r²SCAN ΔSCF run on monoclinic hafnium oxide (P21/c, monoclinic), N–H defect pair (N_O–H_i), charge 0, on the O site with 3 Hf at 2.04 to 2.14 Å, atom: Hf with 6 O at 2.07 to 2.21 Å, 1 N at 2.11 Å and 1 H at 2.37 Å, 2.1 Å from the defect (remark: such values missed their lab check, which had only other elements; the frozen core may make Hf's shifts 10 to 20% too large) finished: core-level Hf 4f binding-energy shift (relative to the perfect crystal) = -0.20 eV, initial-state part of the Hf 4f shift (relative to the perfect crystal) = -0.15 eV, final-state (screening) part of the Hf 4f shift (relative to the perfect crystal) = -0.05 eV
LAK on r²SCAN geometries run on InGaZnO4 quenched into the amorphous state at 270 K ps⁻¹, In atom (bonded to 6 O; 2.66 Å from the defect) at interstitial H (charge -1; as H on metal; nearest metals Zn at 1.6 Å, Zn at 2.0 Å, In at 2.7 Å, Ga at 2.8 Å and Zn at 3.1 Å) (remark: such values missed their lab check, which had only other elements; a learned potential made the glass; usually not the lowest form at this charge; includes a lasting rearrangement of the glass) finished: quadrupole coupling C_Q of ¹¹⁵In = -251 MHz
transition-state theory on optB88-vdW//r²SCAN+rVV10 run on bare W(110) surface, reaction Mo(NtBu)2(NMe2)2 → Mo(NtBu)(NMe2)2* + NtBu* (Mo(NtBu)2(NMe2)2 = bis(tert-butylimido)bis(dimethylamido)molybdenum) at a full inhibitor layer of 3-hexyne (bound by hexyne → C6H9* + ½ H2; 3.4 per nm²), less one molecule per cell,, lateral cell area 1.48 nm², under 10 Pa of gas (remark: not checked against measurements; from a constrained structure, not a true saddle; with estimated vibrations) finished: log10 of the rate constant of the reaction from the adsorbed state in s⁻¹ (250 °C) = -37.3
r2SCAN run on C at the Cu/TiN coincidence phase boundary with (111) planes facing each other and Ti-terminated TiN, lowest-energy site, one solute atom per 0.66 nm², 4:3 surface unit cell match, twist angle 30°, TiN strain -2.4% and -2.4% (remark: an idealized interface, with no sites tried inside the TiN) finished: shortest C-Cu distance from the solute = 1.94 Å, shortest C-Ti distance from the solute = 2.09 Å, Bader charge of the C solute = -1.49 e, Voronoi volume of the C solute = 8.3 Å³